Simulation summary

crystal	symmetry	theory	remark	formation energy from the elements [eV/atom]
SnCoGe	F-43m	r2SCAN+rVV10	-	0.03
Al6PAs5	C2	MACE-MPA-0 (machine-learned potential)	-	-0.51
ZrMo2SiC4	P3m1	OFR2	doubtful: it includes the strain energy of another functional's geometry	0.03
K2PbSn2Se4	C2/m	mBEEF	-	-0.75